Computed values

Q: What does r2SCAN+rVV10 give for a free-standing (101) film of 2 cation layers cut from rutile (P42/mnm) GeO2 (bare) (remark: not checked against measurements; the film left that phase as it relaxed, and what it became depends on the search)?
A: The mean bond length of O bound to 2 cations (at the surface) is 1.75 Å and the mean Bader charge of O bound to 2 cations (at the surface) is -1.24 e.

Task: estimate the harmonic transition-state theory on optB88-vdW//rev-vdW-DF2 result for SiI transfer from adsorbed cyclo[C(CH₂CH₃)(SiI)CHCHCHCH] to the Si-terminated IrSi(011) surface (axes b < a < c) to leave adsorbed EtCp (remark: the same calculation in rev-vdW-DF2 missed its lab check on barriers).
Answer: log10 of the forward rate constant in s⁻¹ (200 °C) 2.0, log10 of the forward rate constant in s⁻¹ (300 °C) 3.9 and log10 of the forward rate constant in s⁻¹ (400 °C) 5.3

Task: estimate the scalar-relativistic PBE0 result for the isolated neutral Na–W diatomic system (lowest-energy electronic solution found, head-on encounter, energy as ECM) (remark: not checked against measurements).
Answer: distance of closest approach (at 300 eV) 0.740 Å, distance of closest approach (at 1000 eV) 0.527 Å and distance of closest approach (at 3000 eV) 0.3621 Å

Q: What does r2SCAN with semicore states give for an O atom (bonded to 2 In and 1 Ga at 1.84 to 2.15 Å) in amorphous mixed oxide of indium, gallium and zinc in the atomic proportions 1:3:2 (pristine, quenched model 2) (remark: such values missed their lab check; a learned potential made the glass)?
A: The quadrupole coupling C_Q of ¹⁷O is 5.49 MHz.

Q: What does r2SCAN+rVV10 give for the reaction O-SiH(NMe2)2* + OH → O-Si(NMe2)2(OH)* + H (ligand's substitution by a radical; following O-H* + SiH(NMe2)3 → O-SiH(NMe2)2* + HNMe2; the grafted Si is bonded to one O of the surface) on SiO₂(101) surface (α-cristobalite) bearing 4.9 OH/nm² as single silanols (surface cell area 1.63 nm²) (remark: the surface has already gained unpaired spins)?
A: The zero-point correction to the activation barrier (from the adsorbed state) is -0.06 eV and the zero-point correction to the adsorption energy before reaction is 0.09 eV.

Task: estimate the HSE06 result for N on O's site in amorphous In-Ga oxide (In:Ga = 1:2) (at an O site originally bonded to Ga at 1.84 Å, In at 2.11 Å, In at 2.19 Å) (remark: a learned potential made the glass; not checked against measurements, and a related check on crystals missed; a single hole may be bound too weakly; one site in one model; includes a lasting rearrangement of the glass).
Answer: transition level below conduction band (+1/0) 0.76 eV and transition level above valence band (+1/0) 2.29 eV

Task: estimate the optB88-vdW//rev-vdW-DF2 result for an adsorbed oxygen atom on an iridium (111) surface already bearing 3.1 acetylacetonate groups per square nanometer (1.61 nm² cell, acac: acetylacetonate) (remark: the same calculation in rev-vdW-DF2 missed its lab check on clean surfaces; the layer rearranges into a lower form than its reference; the search may have missed a lower arrangement of the layer).
Answer: formation energy (against H2O(g) and H2(g)) 0.53 eV

Q: What does RPBE-D3//r2SCAN+rVV10 give for BCl3 adsorbed on bare GaAs(110) (coverage 0.74 per nm², intact) (remark: the same calculation in r2SCAN+rVV10 missed its lab check)?
A: The adsorption energy (negative if bound) is -0.89 eV.

Q: What does LDA on r2SCAN+rVV10 geometries give for a vacuum-separated ZrO₂ (100) slab containing 8 cation planes and constructed from the tetragonal structure (space group P42/nmc) (3.6 × 3.6 × 5.2 Å cell setting, -1.5% equibiaxial strain, adsorbate-free) (remark: not checked against measurements; the film left that phase as it relaxed, and what it became depends on the search)?
A: The excess energy per surface area (mean of both faces, relative to the equally strained crystal) is 1.492 J/m², the energy relative to the bulk monoclinic (P21/c) phase without strain is 464.7 meV per cation and the magnitude of the difference between its faces' vacuum levels is 0.00 eV.

Q: What does rev-vdW-DF2 give for XeF₂ on the bare (001) surface of TiSi₂ in the C54 structure (coverage 0.64 per nm², reacted: split into Xe (on Ti) and 2 × F (on Ti), 2 Xe-F bonds opened) (remark: the thin slab distorts; the surface is metastable, as it has a lower form)?
A: The shortest bond from adsorbate F to surface Ti is 1.80 Å.

Q: What does r2SCAN with spin–orbit coupling give for MoPt2-type Ni₂V (remark: not checked against measurements)?
A: The ballistic conductance per area (across the (001) plane) is 0.591 ×10¹⁵ S/m², the ballistic conductance per area (across the (100) plane) is 1.49 ×10¹⁵ S/m², the ballistic conductance per area (across the (010) plane) is 1.14 ×10¹⁵ S/m², the ballistic conductance per area (across the (110) plane) is 1.37 ×10¹⁵ S/m², the ballistic conductance per area (across the (101) plane) is 1.42 ×10¹⁵ S/m² and the ballistic conductance per area (across the (011) plane) is 1.05 ×10¹⁵ S/m².

Task: estimate the PW6B95-D3(BJ)//ωB97X-D3(BJ) result for the gas-phase reaction Si(OCH3)3(CH2CH2CH3) + SiF(OSiH3)3 → SiF(OCH3)2(CH2CH2CH3) + Si(OCH3)(OSiH3)3 (second reactant: a molecular model of a fluoride; surface modeled: silica) (remark: not checked against measurements; part of the path wasn't followed, so the barrier may be higher).
Answer: activation enthalpy at 298 K (from separated reactants, singlet path) 51.9 kJ/mol

Task: estimate the HSE06 result for the Nᵢ defect in InSb-I (each chemical potential set to the energy per atom of the pure element) (remark: an unsure finite-size correction; a lower state may be missing; not checked against measurements).
Answer: formation energy with Fermi level in mid gap 3.29 eV, most stable charge with Fermi level in mid gap 0.00 e, formation energy with Fermi level at valence band top (charge +1) 3.13 eV and formation energy with Fermi level at valence band top (charge 0) 3.29 eV

Task: estimate the rev-vdW-DF2 result for the reaction NH* → H* + N* on Mo/N-terminated β-Mo2N(001).
Answer: N-H distance in the transition state (breaking bond) 1.45 Å, magnitude of the transition state's imaginary frequency (rigid slab) 1241 cm-1, net Bader charge on the adsorbate in the transition state -1.17 e and zero-point correction to the forward barrier -0.15 eV

Task: estimate the ωB97X-D3(BJ) result for gaseous SiCp⁻ (singlet, rearranged, anion of: (cyclopentadienyl)silicon) (remark: a ground state's spin is unsure).
Answer: Hirshfeld charge on the Si atom -0.18 e

Q: What does RPA+rSE@PBEsol//r2SCAN+rVV10 give for adsorbed SiCl₄ on a fluorinated α-Al₂O₃ (0001) surface carrying 15.3 bridging F atoms per nm² (adsorbed as the whole molecule, 0.73 per square nanometre) (remark: not checked against measurements)?
A: The adsorption energy (negative if bound) is -0.27 eV.

Task: estimate the r2SCAN molecular dynamics result for a recoil event initiated on the silicon sublattice of Si [Fd3̄m] (PKA coordinated by 4 Si, 144-atom supercell, 0 K, recoil direction [0.77 -1 0.16], 43° from the direction to a bonded neighbor, impact parameter 0.7 Å with the Si atom 3.8 Å ahead, single trajectory, PKA energy 14.3 eV).
Answer: distance of the struck atom from its site (at 38.06 fs) 2.67 Å, distance of the struck atom from its site (at 57.57 fs) 3.30 Å and distance of the struck atom from its site (at 84.37 fs) 3.82 Å

Q: What does ωB97X-D3(BJ) give for the encounter complex for gas-phase conversion of MoOF₄ and Al(CH₃)₃ into MoO(CH₃)F₃ and Al(CH₃)₂F by ligand exchange (in the singlet electronic state)?
A: The Mo-F distance (bond that the reaction breaks) is 1.89 Å, the Mo-F Mayer bond order (bond that the reaction breaks) is 0.67, the Al-C distance (bond that the reaction breaks) is 1.97 Å, the Al-C Mayer bond order (bond that the reaction breaks) is 1.04, the Mo-C distance (bond that the reaction forms) is 3.79 Å and the Mo-C Mayer bond order (bond that the reaction forms) is 0.02.

Task: estimate the r2SCAN-D4//ωB97X-D3(BJ) result for the removal of one chlorine atom from an isolated TaClBr₂ molecule to leave TaBr₂ (remark: not checked against measurements; a ground state's spin is unsure).
Answer: bond dissociation energy at 0 K 4.82 eV

Q: What does HSE06 + transition-state theory with r2SCAN prefactors give for hydrogen interstitial (H_i) in amorphous In-Zn oxide with In:Zn = 1:5 (averaged across sites) (remark: a learned potential made the glass; not checked against measurements; in r2SCAN it would probably ionise first at some sites; a larger cell would probably lower r2SCAN's barrier at some sites)?
A: The log10 of the lowest-barrier hop's rate per second (charge -1, H moves among the metals, at 100 °C) is 0.2, the log10 of the lowest-barrier hop's rate per second (charge -1, H moves among the metals, at 250 °C) is 4.0 and the log10 of the lowest-barrier hop's rate per second (charge -1, H moves among the metals, at 400 °C) is 6.0.

Task: estimate the harmonic transition-state theory on RPBE//rev-vdW-DF2 result for the surface reaction CH₂NH(a) → CH₂(a) + NH(a) over Si-terminated PtSi(011) (axes b < a < c).
Answer: log10 of the forward rate constant in s⁻¹ (200 °C) -3.1, log10 of the forward rate constant in s⁻¹ (300 °C) -0.1, log10 of the forward rate constant in s⁻¹ (400 °C) 2.1 and log10 of the reaction probability per collision from the gas (300 °C) -5.0

Task: estimate the r2SCAN result for wurtzite Al0.75Sc0.25N with La on 16.7% of the cation sites ((0001) film at -2% biaxial strain, one quasi-random Al28Sc12La8N48 cell, lowest unconstrained path found for polarization reversal in 48 formula units) (remark: not checked against measurements; the path passes a structure below both polar states).
Answer: switching barrier 20.6 meV per formula unit

Q: What does PBEsol give for atomic chlorine adsorbed on the (0001) surface of Ru [P6₃/mmc] (unreconstructed, with the B step (close-packed, with a triangular microfacet), on the vicinal (01-19) surface with terraces 10.5 Å wide on average, between A and B steps in turn, one Cl per 8.1 Å of step, with Cl at the step, bonded to 1 Ru of the step's edge and 1 Ru of the terrace)?
A: The height above the unrelaxed step edge is 0.23 Å, the offset from the unrelaxed step edge towards the lower terrace is 2.34 Å and the shortest Cl-Ru distance is 2.41 Å.

Task: estimate the LAK on r2SCAN geometries result for an In atom (neighbours O at 2.06, 2.06, 2.12, 2.19 and 2.22 Å; nearest metal Zn at 3.00 Å; 2.7 Å from the defect) at interstitial H (charge +1; as a hydroxyl; nearest metals In at 2.6 Å, In at 2.7 Å, Zn at 2.9 Å, In at 3.2 Å and In at 3.3 Å) in amorphous mixed oxide of indium, gallium and zinc in the atomic proportions 4:2:3 (remark: such values missed their lab check, which had only other elements; a learned potential made the glass).
Answer: quadrupole coupling C_Q of ¹¹⁵In 117 MHz and field-gradient asymmetry η 0.43

Task: estimate the HSE06 result for an N vacancy near the interface of SiO2 on Si3N4 (4.6 Å into the amorphous Si3N4 from interface 1, at a site bonded to 3 Si) (remark: one site in one model; not converged with the cell's size; this method missed its lab check).
Answer: transition level above valence band of amorphous Si3N4 (+1/0) 2.86 eV, transition level below conduction band of amorphous Si3N4 (+1/0) 1.59 eV, transition level above valence band of amorphous SiO2 (+1/0) 5.27 eV and transition level below conduction band of amorphous SiO2 (+1/0) 2.20 eV

Task: estimate the r2SCAN+rVV10 result for the band of the O-H stretch of OH bonded to three In (3 modes per cell) at the reacting site before the step O-H* + HfCl4 → O-HfCl3* + HCl on hydroxylated cubic bixbyite In₂O₃(111) at a bridging OH coverage of 3.4 per nm² (1.8 nm² supercell) (remark: not checked against measurements).
Answer: infrared intensity (per cell, field normal to the surface) 50 km/mol

Task: estimate the r2SCAN result for an O atom (bonded to 1 Ga and 2 Zn; 3.84 Å from the defect) at interstitial H (charge +1; as a hydroxyl; nearest metals Ga at 2.5 Å, Ga at 2.5 Å, In at 2.6 Å, Ga at 2.7 Å and In at 3.1 Å) in amorphous mixed oxide of indium, gallium and zinc in the atomic proportions 2:2:1 (remark: not checked against measurements; a learned potential made the glass; without the cell's charged background, about 0.2 eV higher per unit of positive charge; with the core hole its sign may differ).
Answer: initial-state O 1s binding-energy shift (relative to its element's mean in the defect-free film) -0.22 eV and initial-state O 1s binding-energy shift (relative to the same atom without the defect) 0.22 eV

Q: What does r2SCAN+rVV10 give for the reaction Zr(NMe2)4 → C8H23N4Zr* + H* (by C-H scission, on the surface's metal atoms; Zr(NMe2)4 = tetrakis(dimethylamido)zirconium) at a full inhibitor layer of butanethiol (bound by BuSH → C4H9S* + ½ H2; 5.6 per nm²) on bare TiN(100) slab (1.78 nm² surface unit cell) (remark: not checked against measurements; from a constrained structure, not a true saddle; the inhibitors move aside, over an unknown barrier; the reference layer relaxed to a lower form)?
A: The transition-state energy (relative to the separated reactants) is 4.21 eV, the activation barrier (from the adsorbed state) is 4.77 eV and the shift of the transition-state energy by the inhibitor (inhibited less uninhibited surface, each at its best site) is 6.50 eV.

Q: What does r2SCAN molecular dynamics give for one impact of a neutral 5 eV H atom on uncovered Mo(110) substrate (incident along the normal, on a line that passes 0.87 Å from Mo at the top and 0.84 Å from Mo 2.1 Å below the top, slab at 0 K) (remark: not checked against measurements; the total energy wasn't well conserved; the error in the total energy is over a tenth of the energy lost; one trajectory, not a mean; leaves out the loss to the electrons, which may be larger)?
A: The kinetic energy of the reflected H is 4.60 eV and the share of its energy that the reflected H keeps is 91.9 %.

Q: What does ωB97M(2) with measured sublimation enthalpies give for the reaction Rh(CH2CHCH2)(CO)2(g) + 1/2 H2(g) → Rh(s) + CH3CHCH2(g) + 2 CO(g) (remark: the same calculation in ωB97M-V missed its lab check)?
A: The reaction enthalpy at 298 K is 0.17 eV.

Task: estimate the LAK on r2SCAN geometries result for Si-doped InGaZnO₄ (R3m, 6.25% of Zn sites, 7.7×10²⁰ cm⁻³) (crystal with separate Ga and Zn layers, neutral dopants in a periodic supercell, undoped r2SCAN lattice parameters, Cs site symmetry, without SOC) (remark: the same calculation in HSE06 missed its lab check).
Answer: optical effective mass along c (undoped host with as many electrons in rigid bands) 0.604 m_e and optical effective mass perpendicular to c (undoped host with as many electrons in rigid bands) 0.456 m_e

Q: What does ωB97M-V/SMD//B3LYP-D4 give for the aqueous cleavage of the Si-H bond of Si(OSiH3)2(SiH3)-H (a cluster model of silicon's native oxide) by water (in neat water with 3 additional explicit waters, associative route) (remark: this method missed its lab check)?
A: The Gibbs energy of the reactant complex relative to the separated reactants (25 °C) is 28.7 kJ/mol, the Gibbs energy of the first transition state relative to the separated reactants (Si-O forms and 2 H transfers, 25 °C) is 86.0 kJ/mol, the Gibbs energy of the intermediate relative to the separated reactants (adduct, 25 °C) is 75.1 kJ/mol, the Gibbs energy of the second transition state relative to the separated reactants (Si-H breaks and 2 H transfers, 25 °C) is 95.6 kJ/mol and the Gibbs energy of the product complex relative to the separated reactants (25 °C) is -76.9 kJ/mol.